We ran PBEsol on Co diffusion along the Σ13 (431)[-111] symmetric tilt grain boundary in fcc Cu (remark: the same calculation in r2SCAN missed its lab check) and found that its energy barrier for migration along [-111] of the pair formed by Co on a Cu site and a Cu vacancy is 1.31 eV and its energy barrier for migration along [2-57] of the pair formed by Co on a Cu site and a Cu vacancy is 1.31 eV.